Computed values

Calculations on the vacancy–indium complex (V$_{\mathrm{N}}$–In$_{\mathrm{Ga}}$) in wurtzite gallium nitride [P6$_3$mc, hexagonal] (charge +2, spin 1/2, about Cs symmetry, nucleus: Ga with 4 N at 1.92 to 1.95 Å, 3.22 Å from the atom with the most spin) with DD-PBE0 on HSE06 geometries yield a quadrupole coupling eQVzz/h of ⁶⁹Ga of 9.27 MHz and a net spin on the atom (in its Voronoi cell) of 0.002 electrons. With r²SCAN on HSE06 geometries, we obtain for the sulfur–indium complex (S$_{\mathrm{O}}$–In$_{\mathrm{Ga}}$) in monoclinic gallium oxide (charge +1, spin 1/2, on the O site with 3 Ga at a mean 1.91 Å and the Ga site with 6 O at a mean 2.00 Å, about C1 symmetry, nucleus: Ga with 3 O at 1.81 to 1.83 Å and 1 S at 2.23 Å, 2.23 Å from the atom with the most spin) (remark: this charge is never the stable one) a quadrupole coupling eQVzz/h of ⁶⁹Ga of 28.9 MHz and a net spin on the atom (in its Voronoi cell) of -0.001 electrons. With PBEsol on HSE06 geometries, we obtain for the tungsten–magnesium complex (W$_{\mathrm{In}}$–Mg$_{\mathrm{Zn}}$) in monoclinic IGZO (InGaZnO$_4$) [P2/m, monoclinic] (Ga and Zn ordered in rows, charge +1, spin 1, on the In site with 6 O at a mean 2.19 Å, about C1 symmetry, nucleus: Ga with 5 O at 1.86 to 2.16 Å, 3.6 Å from the atom with the most spin) (remark: sensitive to the k-mesh) a quadrupole coupling eQVzz/h of ⁶⁹Ga of 15.5 MHz and a net spin on the atom (in its Voronoi cell) of 0.002 electrons.